First-principles data

YBr3 [R-3] / r²SCAN+rVV10 / volume 34.2 Å³ per atom